DFT results

At the r²SCAN+rVV10 level, CdBa$_{2}$O$_{2}$Br$_{2}$ in C2/m shows an O-site V$_{zz}$ of 8.25 ×10²¹ V/m², an oxygen electric field gradient (EFG) asymmetry parameter of 0.02, an O quadrupolar coupling constant C$_{Q}$ (absolute value) of 5.11 MHz, a highest pure quadrupole resonance frequency of oxygen of 1.53 MHz, a Br-site V$_{zz}$ of -3.00 ×10²¹ V/m² and a bromine electric field gradient (EFG) asymmetry parameter of 0.08. According to r²SCAN+U, Ce$_{2}$Na$_{2}$Br$_{7}$ in Imm2 has a Na-site V$_{zz}$ of 0.80 ×10²¹ V/m², a sodium electric field gradient (EFG) asymmetry parameter of 0.45, a Na quadrupolar coupling constant C$_{Q}$ (absolute value) of 2.01 MHz and a highest pure quadrupole resonance frequency of sodium of 1.04 MHz.